Simulation summary

| Compound | Case | Method | Remark | Result |
|---|---|---|---|---|
| amorphous InGaZnO_x (In/Ga/Zn molar ratio 3/2/1) | O atom (bonded to 2 In and 2 Ga; 3.82 Å from the defect) at an O vacancy holding two H (charge +2; as one H on metal and a hydroxyl; the missing O was bonded to 2 In and 2 Ga; nearest metals Ga at 1.7 Å, In at 2.3 Å, In at 2.4 Å, Ga at 2.6 Å and In at 3.5 Å) | r2SCAN meta-GGA | such values missed their lab check; a learned potential made the glass | ¹⁷O quadrupolar coupling constant C_Q -3.04 MHz; quadrupole asymmetry parameter η 0.54 |
| amorphous Ga-Zn oxide (Ga:Zn = 1:1) | O atom (bonded to 2 Ga and 1 Zn; 3.18 Å from the defect) at an O vacancy holding one H (charge -1; as H on metal; the missing O was bonded to 2 Ga and 1 Zn; nearest metals Zn at 1.7 Å, Ga at 1.7 Å, Ga at 2.1 Å, Zn at 3.4 Å and Ga at 3.5 Å) | r2SCAN meta-GGA | such values missed their lab check; a learned potential made the glass; metals trap two of the electrons | ¹⁷O quadrupolar coupling constant C_Q 3.23 MHz; quadrupole asymmetry parameter η 0.61 |
| non-crystalline In-Ga oxide of metal composition In:Ga = 1:2 | O atom (bonded to 1 In and 2 Ga; 3.39 Å from the defect) at an O vacancy holding one H (charge +1; as H on metal; the missing O was bonded to 1 In and 3 Ga; nearest metals Ga at 1.9 Å, Ga at 1.9 Å, Ga at 2.4 Å, In at 2.7 Å and Ga at 3.2 Å) | LAK on r²SCAN geometries | such values missed their lab check; a learned potential made the glass | ¹⁷O quadrupolar coupling constant C_Q 5.28 MHz |
| amorphous Ga-Zn oxide (Ga:Zn = 1:2) | O atom (bonded to 4 Zn; 2.89 Å from the defect) at an O vacancy holding two H (charge +2; as one H on metal and a hydroxyl; the missing O was bonded to 1 Ga and 3 Zn; nearest metals Zn at 1.7 Å, Zn at 2.0 Å, Zn at 2.9 Å, Ga at 3.0 Å and Zn at 3.1 Å) | r2SCAN meta-GGA | such values missed their lab check; a learned potential made the glass; includes a lasting rearrangement of the glass | ¹⁷O quadrupolar coupling constant C_Q 2.13 MHz; quadrupole asymmetry parameter η 0.55 |
| amorphous InGaZnO_x (In/Ga/Zn molar ratio 2/3/1) | O atom (bonded to 3 In and 1 Ga; 2.91 Å from the defect) at an O vacancy (charge 0; the missing O was bonded to 1 In and 2 Ga; nearest metals In at 1.6 Å, Ga at 1.8 Å, Ga at 2.1 Å, In at 2.9 Å and In at 3.6 Å) | r2SCAN meta-GGA | such values missed their lab check; a learned potential made the glass | ¹⁷O quadrupolar coupling constant C_Q 1.82 MHz; quadrupole asymmetry parameter η 0.85 |
| amorphous InGaZnO_x (In/Ga/Zn molar ratio 5/1/3) | O atom (bonded to 2 In and 2 Zn; 3.15 Å from the defect) at an O vacancy holding one H (charge -1; as H on metal; the missing O was bonded to 3 In and 1 Zn; nearest metals In at 2.0 Å, In at 2.0 Å, Zn at 2.3 Å, In at 2.5 Å and In at 3.7 Å) | HSE06 on r²SCAN geometries | such values missed their lab check; a learned potential made the glass; it may ionize in a larger cell; metals trap two of the electrons, and in HSE06 such forms are almost never as stable as charge +1; the sign means little, as η is near 1 | ¹⁷O quadrupolar coupling constant C_Q -2.74 MHz |
| non-crystalline In-Zn oxide of metal composition In:Zn = 2:1 | O atom (bonded to 3 In and 1 Zn; 2.79 Å from the defect) at an O vacancy holding two H (charge 0; as two H on metals; the missing O was bonded to 4 In; nearest metals In at 1.9 Å, In at 2.1 Å, In at 2.4 Å, In at 2.6 Å and In at 3.4 Å) | HSE06 on r²SCAN geometries | such values missed their lab check; a learned potential made the glass | ¹⁷O quadrupolar coupling constant C_Q -2.55 MHz |
| amorphous Ga-Zn oxide (Ga:Zn = 5:1) | O atom (bonded to 3 Ga; 3.04 Å from the defect) at interstitial H (charge -1; as H on metal; nearest metals Zn at 1.7 Å, Ga at 1.7 Å, Ga at 2.6 Å, Ga at 2.6 Å and Ga at 3.3 Å) | r2SCAN meta-GGA | such values missed their lab check; a learned potential made the glass; usually not the lowest form at this charge | ¹⁷O quadrupolar coupling constant C_Q 6.08 MHz; quadrupole asymmetry parameter η 0.22 |
| amorphous In-Zn oxide (In:Zn = 1:1) | O atom (bonded to 1 In and 2 Zn; 2.95 Å from the defect) at interstitial H (charge -1; as H on metal; nearest metals In at 1.8 Å, Zn at 2.6 Å, In at 3.1 Å, Zn at 3.1 Å and Zn at 3.1 Å) | r2SCAN meta-GGA | such values missed their lab check; a learned potential made the glass; usually not the lowest form at this charge | ¹⁷O quadrupolar coupling constant C_Q 4.00 MHz; quadrupole asymmetry parameter η 0.32 |
| amorphous InGaZnO_x (In/Ga/Zn molar ratio 1/2/1) | O atom (bonded to 2 In and 1 Ga; 2.83 Å from the defect) at an O vacancy holding one H (charge -1; as H on metal; the missing O was bonded to 1 In and 2 Ga; nearest metals Ga at 1.7 Å, Ga at 2.1 Å, Ga at 2.5 Å, In at 3.2 Å and In at 3.4 Å) | LAK on r²SCAN geometries | such values missed their lab check; a learned potential made the glass; metals trap two of the electrons, and in HSE06 such forms are almost never as stable as charge +1; includes a lasting rearrangement of the glass | ¹⁷O quadrupolar coupling constant C_Q 5.24 MHz |
| amorphous InGaZnO_x (In/Ga/Zn molar ratio 1/4/1) | O atom (bonded to 4 Ga at 1.86 to 2.27 Å), defect-free, quenched sample 4 | LAK on r²SCAN geometries | such values missed their lab check; a learned potential made the glass | ¹⁷O quadrupolar coupling constant C_Q -3.31 MHz |
| non-crystalline In-Ga oxide of metal composition In:Ga = 2:1 | O atom (bonded to 3 In and 1 Ga; 3.97 Å from the defect) at an O vacancy holding two H (charge 0; as two H on metals; the missing O was bonded to 2 In and 1 Ga; nearest metals Ga at 1.9 Å, In at 2.0 Å, In at 2.1 Å, In at 3.4 Å and In at 3.8 Å) | LAK on r²SCAN geometries | such values missed their lab check; a learned potential made the glass; the structure isn't a minimum in HSE06; includes a lasting rearrangement of the glass | ¹⁷O quadrupolar coupling constant C_Q -2.38 MHz |
| non-crystalline In-Ga oxide of metal composition In:Ga = 1:1 | O atom (bonded to 1 In and 2 Ga; 3.93 Å from the defect) at interstitial H (charge -1; as a hydroxyl; nearest metals Ga at 2.3 Å, Ga at 2.5 Å, In at 2.6 Å, Ga at 2.6 Å and In at 2.9 Å) | LAK on r²SCAN geometries | such values missed their lab check; a learned potential made the glass; metals trap two of the electrons, and in HSE06 such forms are almost never as stable as charge +1; includes a lasting rearrangement of the glass | ¹⁷O quadrupolar coupling constant C_Q 5.22 MHz |
| non-crystalline In-Zn oxide of metal composition In:Zn = 1:5 | O atom (bonded to 1 In and 3 Zn; to 4 Zn without the defect; 2.21 Å from the defect) at an O vacancy (charge +2; the missing O was bonded to 4 Zn; nearest metals Zn at 2.2 Å, Zn at 2.2 Å, Zn at 2.3 Å, Zn at 2.6 Å and In at 2.9 Å) | r2SCAN meta-GGA | such values missed their lab check; a learned potential made the glass; the sign means little, as η is near 1 | ¹⁷O quadrupolar coupling constant C_Q 1.82 MHz; quadrupole asymmetry parameter η 0.96 |
| amorphous In-Ga oxide (In:Ga = 1:5) | O atom (bonded to 1 In and 2 Ga at 1.85 to 2.01 Å), defect-free, quenched sample 5 | r²SCAN with semicore states | such values missed their lab check; a learned potential made the glass | ¹⁷O quadrupolar coupling constant C_Q 5.15 MHz |
| amorphous In-Ga oxide (In:Ga = 3:1) | O atom (bonded to 1 In and 2 Ga at 1.90 to 2.08 Å), defect-free, quenched sample 7 | LAK on r²SCAN geometries | such values missed their lab check; a learned potential made the glass | ¹⁷O quadrupolar coupling constant C_Q 4.78 MHz |
| amorphous InGaZnO_x (In/Ga/Zn molar ratio 2/1/3) | O atom (bonded to 3 In and 1 Ga; 2.75 Å from the defect) at interstitial H (charge -1; as a hydroxyl; nearest metals Ga at 2.3 Å, In at 2.7 Å, Zn at 2.7 Å, In at 2.9 Å and In at 3.0 Å) | HSE06 on r²SCAN geometries | such values missed their lab check; a learned potential made the glass; the structure isn't a minimum in HSE06; it may ionize in a larger cell; metals trap two of the electrons, and in HSE06 such forms are almost never as stable as charge +1 | ¹⁷O quadrupolar coupling constant C_Q 1.74 MHz |
| amorphous-phase Ga2O3 | O atom (bonded to 3 Ga at 1.85 to 1.95 Å) (the highest in coupling of 3 such), defect-free, quenched sample 6 | LAK on r²SCAN geometries | such values missed their lab check; a learned potential made the glass | ¹⁷O quadrupolar coupling constant C_Q 6.03 MHz |
| amorphous InGaZnO_x (In/Ga/Zn molar ratio 5/1/6) | O atom (bonded to 2 In and 1 Ga; 3.17 Å from the defect) at interstitial H (charge -1; as H on metal; nearest metals Zn at 1.6 Å, Zn at 1.7 Å, In at 3.1 Å, In at 3.4 Å and Zn at 3.4 Å) | HSE06 on r²SCAN geometries | such values missed their lab check; a learned potential made the glass; usually not the lowest form at this charge; includes a lasting rearrangement of the glass | ¹⁷O quadrupolar coupling constant C_Q 5.81 MHz |
| amorphous InGaZnO_x (In/Ga/Zn molar ratio 10/1/1) | O atom (bonded to 4 In at 2.14 to 2.28 Å), defect-free, quenched sample 6 | r²SCAN with semicore states | such values missed their lab check; a learned potential made the glass | ¹⁷O quadrupolar coupling constant C_Q 3.50 MHz |
| amorphous InGaZnO_x (In/Ga/Zn molar ratio 1/3/2) | O atom (bonded to 1 In, 1 Ga and 1 Zn; 3.76 Å from the defect) at an O vacancy (charge +2; the missing O was bonded to 1 In, 2 Ga and 1 Zn; nearest metals In at 2.1 Å, Zn at 2.3 Å, Ga at 2.4 Å, Ga at 2.4 Å and In at 2.8 Å) | HSE06 on r²SCAN geometries | such values missed their lab check; a learned potential made the glass | ¹⁷O quadrupolar coupling constant C_Q 4.64 MHz |
| melt-quenched amorphous InGaZnO4 (quench rate 270 K/ps) | O atom (bonded to 4 Zn; 2.61 Å from the defect) at an O vacancy with one H 4.0 Å away (charge -1; as H on metal; the missing O was bonded to 2 In and 1 Ga; the metals nearest to the vacant site are Zn at 1.7 Å, In at 2.0 Å, In at 2.5 Å, Zn at 3.0 Å and Ga at 3.5 Å) | r2SCAN meta-GGA | such values missed their lab check; a learned potential made the glass; it may ionize in a larger cell; metals trap two of the electrons, and in HSE06 such forms are almost never as stable as charge +1 | ¹⁷O quadrupolar coupling constant C_Q -2.78 MHz; quadrupole asymmetry parameter η 0.46 |
| non-crystalline In-Zn oxide of metal composition In:Zn = 5:1 | O atom (of a hydroxyl; neighbours In at 2.26 Å (which has 5 O), In at 2.26 Å (6 O), In at 2.30 Å (5 O); H at 1.020 Å; 1.02 Å from the defect) at interstitial H (charge +1; as a hydroxyl; nearest metals In at 2.6 Å, In at 2.6 Å, In at 2.6 Å, In at 2.8 Å and Zn at 2.8 Å) | LAK on r²SCAN geometries | such values missed their lab check; a learned potential made the glass; includes a lasting rearrangement of the glass; the sign means little, as η is near 1 | ¹⁷O quadrupolar coupling constant C_Q -3.84 MHz; quadrupole asymmetry parameter η 0.79 |
| non-crystalline Ga-Zn oxide of metal composition Ga:Zn = 2:1 | O atom (neighbours Ga at 1.86 Å (which has 4 O), Ga at 1.92 Å (5 O), Zn at 1.97 Å (5 O), Zn at 2.16 Å (3 O); 3.04 Å from the defect) at an O vacancy with one H 2.0 Å away (charge -1; as H on metal; the missing O was bonded to 2 Ga and 2 Zn; the metals nearest to the vacant site are Ga at 1.5 Å, Zn at 1.6 Å, Ga at 2.0 Å, Zn at 2.7 Å and Zn at 2.8 Å) | LAK on r²SCAN geometries | such values missed their lab check; a learned potential made the glass; metals trap two of the electrons; the sign means little, as η is near 1 | ¹⁷O quadrupolar coupling constant C_Q 2.19 MHz; quadrupole asymmetry parameter η 0.94 |
| amorphous In-Ga-Zn oxide (In:Ga:Zn = 1:1:2) | O atom (bonded to 2 Ga and 2 Zn; to 2 Ga and 1 Zn without the defect; 3.01 Å from the defect) at an O vacancy (charge 0; the missing O was bonded to 2 In and 1 Ga; nearest metals Ga at 1.5 Å, In at 1.7 Å, In at 2.2 Å, Ga at 3.3 Å and Ga at 3.5 Å) | HSE06 on r²SCAN geometries | such values missed their lab check; a learned potential made the glass | ¹⁷O quadrupolar coupling constant C_Q 3.26 MHz |
| amorphous InGaZnO_x (In/Ga/Zn molar ratio 3/1/1) | O atom (bonded to 2 In and 1 Ga at 1.84 to 2.19 Å), defect-free, quenched sample 8 | LAK on r²SCAN geometries | such values missed their lab check; a learned potential made the glass | ¹⁷O quadrupolar coupling constant C_Q 4.28 MHz |
| amorphous In-Zn oxide (In:Zn = 1:2) | O atom (bonded to 2 In and 2 Zn; 3.10 Å from the defect) at an O vacancy (charge 0; the missing O was bonded to 2 In and 2 Zn; nearest metals In at 1.7 Å, Zn at 2.1 Å, Zn at 2.4 Å, In at 2.6 Å and Zn at 3.2 Å) | HSE06 on r²SCAN geometries | such values missed their lab check; a learned potential made the glass; it may ionize in a larger cell | ¹⁷O quadrupolar coupling constant C_Q 1.98 MHz |
| non-crystalline In-Zn oxide of metal composition In:Zn = 1:3 | O atom (bonded to 1 In and 3 Zn; 3.97 Å from the defect) at interstitial H (charge -1; as a hydroxyl; nearest metals Zn at 2.5 Å, In at 2.5 Å, Zn at 2.6 Å, In at 2.7 Å and Zn at 2.7 Å) | LAK on r²SCAN geometries | such values missed their lab check; a learned potential made the glass; it may ionize in a larger cell; metals trap two of the electrons, and in HSE06 such forms are almost never as stable as charge +1 | ¹⁷O quadrupolar coupling constant C_Q -2.49 MHz |
| amorphous In-Ga-Zn oxide (In:Ga:Zn = 1:3:6) | O atom (bonded to 2 Ga and 1 Zn; 3.56 Å from the defect) at an O vacancy (charge +2; the missing O was bonded to 1 Ga and 3 Zn; nearest metals Ga at 2.0 Å, Zn at 2.1 Å, Zn at 2.7 Å, Zn at 2.8 Å and Ga at 3.4 Å) | HSE06 on r²SCAN geometries | such values missed their lab check; a learned potential made the glass | ¹⁷O quadrupolar coupling constant C_Q 4.46 MHz |